DFT results

When the reaction AlH3Cl* → AlH2Cl* + H* on W(110) is calculated with RPBE//rev-vdW-DF2, the activation barrier from the adsorbed reactant is 0.05 eV.

We ran DFT (r2SCAN) on an O atom (bonded to 3 In and 1 Zn; 3.81 Å from the defect) at interstitial H (charge +1; as a hydroxyl; nearest metals Zn at 2.2 Å, Ga at 2.5 Å, In at 2.7 Å, In at 2.7 Å and In at 2.7 Å) in a-InGaZnO (In:Ga:Zn = 5:1:3) (remark: such values missed their lab check; a learned potential made the glass; the structure isn't a minimum in HSE06) and found that its quadrupole coupling C_Q of ¹⁷O is -1.50 MHz and its field-gradient asymmetry η is 0.67.

We ran DFT (r2SCAN) on an O atom (bonded to 2 Ga and 1 Zn; 3.15 Å from the defect) at interstitial H (charge +1; as a hydroxyl; nearest metals Ga at 2.4 Å, Ga at 2.4 Å, Ga at 2.7 Å, Ga at 2.8 Å and Ga at 3.2 Å) in a-InGaZnO (In:Ga:Zn = 1:2:1) (remark: such values missed their lab check; a learned potential made the glass; includes a lasting rearrangement of the glass) and found that its quadrupole coupling C_Q of ¹⁷O is 2.95 MHz and its field-gradient asymmetry η is 0.86.

When the aqueous oxidation of the Ga-P bond of Ga(OH)2(H2O)-PH2 (a cluster model of GaP) by H2O2 (3 further explicit waters, etchant at 1 mol/L, multistep oxidation) is calculated with ωB97M-V/SMD//B3LYP-D4 (remark: this method missed its lab check; probably too high, as this functional overestimates saddles with a long O-O bond; the metal has fewer neighbors than in many solids, so may react far more easily than its film; the metal may hold too few waters; ωB97M-V's barriers on metals are below measured ones), the gas-phase electronic part of the Gibbs energy barrier at 25 °C is 135.4 kJ/mol, the continuum solvation part of the Gibbs energy barrier at 25 °C is -8.1 kJ/mol, the zero-point part of the Gibbs energy barrier at 25 °C is -7.6 kJ/mol, the thermal enthalpy part of the Gibbs energy barrier at 25 °C is 0.7 kJ/mol and the entropic (-TΔS) part of the Gibbs energy barrier at 25 °C is -0.6 kJ/mol.

When the electron-impact fragmentation of ClNO$_2$ gas into the cation NO$_2$⁺ and the atomic anion Cl⁻ is calculated with ωB97M-V//ωB97X-D3(BJ) (remark: not checked against measurements), the thermochemical threshold energy at 0 K is 7.52 eV.

We ran r2SCAN+rVV10 on one Zn atom on a free-standing pristine MoTe$_2$ monolayer with the trigonal prismatic 1H structure (at the site where it adsorbs) (remark: this method missed its lab check) and found that its distance from the sheet's mid-plane is 4.54 Å.

When a substitutional As dopant adjacent to a F interstitial defect in diamond cubic Si (charge 0, C3v symmetry, atom: the defect's F, with 1 Si as neighbours) is calculated with HSE06 at r2SCAN's lattice, the single-atom (Einstein) wavenumber (stiffest axis, with all other atoms held, 64-site cell) is 416 cm-1.

We ran ωB97M(2)//PBE0-D3(BJ) on the gas-phase reaction PMe2 → PMe + Me and found that its bond dissociation enthalpy at 298 K is 287.2 kJ/mol.

When the reaction O-H* + Hf(MeCp)2Me(OMe) → O-Hf(MeCp)2(OMe)* + CH4 (Hf(MeCp)2Me(OMe) = methoxo(methyl)bis(methylcyclopentadienyl)hafnium) on amorphous MoO$_3$ with an OH density of 4.1 nm⁻², as a model of native Mo oxide (surface cell area 1.46 nm²) is calculated with HSE06-D3(BJ)//r2SCAN+rVV10 (remark: r2SCAN+rVV10 missed its lab check on barriers; a lower, reacted state exists; an electron probably moves on adsorption; from a constrained structure, not a true saddle; one patch of a glass that a learned potential made), the activation barrier (from the adsorbed state) is 0.99 eV.

We ran r2SCAN-D4/SMD//B3LYP-D4 with 12 explicit outer waters on the aqueous equilibrium [Zr(H3SiO4)(OH)3(H2O)2] + H4SiO4 ⇌ [Zr(H3SiO4)2(OH)2(H2O)3] (ligand, in any protonation state: silicate) (remark: not checked against measurements, and ωB97M-V/SMD's mean absolute error on binding constants is 1.8 log units) and found that its log10 of the equilibrium constant at 25 °C is -1.3.

We ran ωB97X-D3(BJ) on gaseous Al(OH2)⁻ (singlet, rearranged, anion of: aquaaluminium) and found that its Al-O distance is 1.793 Å.

When a Zn atom (bonded to 5 O; 3.27 Å from the defect) at an O vacancy (charge 0; the missing O was bonded to 1 In, 1 Ga and 1 Zn; nearest metals In at 1.7 Å, Zn at 2.0 Å, Ga at 2.1 Å, Zn at 2.8 Å and Ga at 3.1 Å) in amorphous InGaZnO4 (cooled at 3 K/ps) is calculated with DFT (r2SCAN) (remark: such values missed their lab check; a learned potential made the glass; it may ionize in a larger cell; the sign means little, as η is near 1), the quadrupole coupling C_Q of ⁶⁷Zn is 23.7 MHz and the field-gradient asymmetry η is 0.97.

We ran RPBE + transition-state theory with r2SCAN vibrations on Al4Ca (space group I4/mmm) (stoichiometric crystal) (remark: the same calculation in r2SCAN missed its lab check on diffusion in compounds; a lower path may exist) and found that its Arrhenius activation energy at 300 °C of the net-transport (not tracer) diffusivity of Al (in the basal plane) is 0.69 eV, its log10 of the net-transport (not tracer) diffusivity of Al in cm²/s at 100 °C (in the basal plane) is -12.6, its log10 of the net-transport (not tracer) diffusivity of Al in cm²/s at 300 °C (in the basal plane) is -9.4 and its log10 of the net-transport (not tracer) diffusivity of Al in cm²/s at 400 °C (in the basal plane) is -8.4.

We ran optB88-vdW//rev-vdW-DF2 on tailed-C7 adsorbed on Ru(0001) (tailed-C7: a ring of six bare carbon atoms with a seventh on it) (remark: the same calculation in rev-vdW-DF2 missed its lab check) and found that its formation energy (against CH4(g) and H2(g)) is 12.23 eV.

When the reaction SiN(CH3)2* → N(CH3)2* + Si* on Ru/Si-terminated CsCl-type RuSi(110) is calculated with harmonic transition-state theory on r2SCAN+rVV10//rev-vdW-DF2 (remark: the same calculation in rev-vdW-DF2 missed its lab check on barriers), the log10 of the forward rate constant in s⁻¹ (200 °C) is -3.3, the log10 of the forward rate constant in s⁻¹ (300 °C) is -0.6, the log10 of the forward rate constant in s⁻¹ (400 °C) is 1.3 and the log10 of the backward rate constant in s⁻¹ (300 °C, per site at unit coverages) is 11.0.

We ran hybrid DFT (HSE06) on a Hf vacancy in monoclinic HfO$_2$ (charge -3, spin 1/2, about C1 symmetry, nucleus: Hf with 7 O at 1.91 to 2.30 Å, 2.09 Å from the atom with the most spin) (remark: this charge is never the stable one; the isotropic part lacks core polarization) and found that its principal ¹⁷⁷Hf hyperfine value (smallest in size) is -17.0 MHz, its principal ¹⁷⁷Hf hyperfine value (middle in size) is -19.6 MHz and its principal ¹⁷⁷Hf hyperfine value (largest in size) is -21.2 MHz.